Calculated properties

AgNi$_{5}$Sn$_{2}$ (Amm2, orthorhombic)
functional: MACE-MPA-0 (machine-learned potential)
formation enthalpy: -0.1 eV atom⁻¹